DFT results

formula; system; functional; remark; result
H transfer from adsorbed CH3CH2OH to adsorbed acac, giving Hacac* + CH3CH2O*, on Ru(0001); Hacac: acetylacetone (enol), acac: acetylacetonate; optB88-vdW//rev-vdW-DF2; not checked against measurements; reaction energy for separately adsorbed reactants and products -0.15 eV
non-crystalline SiO2 with 4.1 surface OH groups per square nanometer; "reaction O-H* + Hf(MeCp)2Me(OMe) → O-Hf(MeCp)2(OMe)* + CH4 (Hf(MeCp)2Me(OMe) = methoxo(methyl)bis(methylcyclopentadienyl)hafnium) at a full inhibitor layer of acetic acid (bound by AcOH + OH* → C2H3O2* + H2O; 3.4 per nm²), lateral cell area: 1.45 nm²"; r2SCAN+rVV10; "not checked against measurements; a spectator ligand has slipped on or left its metal; one patch of a glass that a learned potential made; the slab has a lower form"; "ΔE, separated reactants → adsorbed products -1.01 eV; ΔE_r for non-interacting reactants going to non-interacting products -0.86 eV"
the reaction PhEt* → cyclo[C(CHCH3)CHCHCHCHCH]* + H* on Mo(110); PhEt: ethylbenzene; r2SCAN+rVV10//rev-vdW-DF2; not checked against measurements; reaction energy for separately adsorbed reactants and products -0.85 eV